We ran r2SCAN on Mg-doped Σ11 (113)[1-10] symmetric tilt grain boundary in fcc Cu (replacing the least crowded copper atom, one solute atom for every 0.85 nm²) (remark: this method missed its lab check) and found that its E_seg relative to a substitutional site in bulk Cu (negative if bound) is -0.24 eV.